β-Si$_3$N$_4$(0001) surface with 6.0 NH$_2$ groups and 6.0 NH groups per nm², etch step (*N)2(*NH)SiCl + HF(g) → (*N)2SiClF···*NH2 (HF adding across the Si-N back bond (to *NH)), 1.50 nm² cell by r2SCAN+rVV10 => change in the cell's outward dipole (with the products adsorbed, from the surface before the step) -0.12 e Å
otherwise H-covered Si(001)-2×1, reaction SiH2Br2(g) → SiH2Br* + Br* (dissociative adsorption) at the two atoms of one dimer (bare Si and bare Si), 2.36 nm² cell by r2SCAN+rVV10 => change in the cell's outward dipole (at the transition state, from the surface before the step) 0.06 e Å, Hirshfeld charge of the reacting Br atom (at the transition state) 0.08 e, change in the cell's outward dipole (with the products adsorbed, from the surface before the step) -0.20 e Å
a-SiO$_2$ with 4.1 surface OH sites per nm², etch step (*O)Si(OH)3 + H2O(g) → *OH + Si(OH)4(g) (H2O breaking the last Si-O back bond, with a neighbouring group of the surface as the proton's relay; once the site has reacted with 2 H2O), at the Si that starts bonded to O at 1.61, O at 1.61, O at 1.63 and O at 1.65 Å, whose 1.63 Å bond breaks, 1.45 nm² cell by r2SCAN+rVV10 (remark: one patch of a glass that a learned potential made; one site of one small amorphous model; the surface is metastable, as it has a lower form) => change in the cell's outward dipole (after the step, with any gaseous product gone, from the surface before the step) -0.36 e Å
clean Ge(100)-p(2×2) surface with buckled dimers, etch step PF3(g) → F (on 1 Ge) + PF2 (on 1 Ge) (PF3 breaking its P-F bond), 1.28 nm² cell by r2SCAN+rVV10 => change in the cell's outward dipole (at the transition state, from the surface before the step) -0.09 e Å, Hirshfeld charge of the reacting Ge atom (at the transition state) -0.04 e, Hirshfeld charge of the reacting P atom (at the transition state) 0.39 e, Hirshfeld charge of the reacting F atom (at the transition state) -0.17 e, change in the cell's outward dipole (with the products adsorbed, from the surface before the step) -0.27 e Å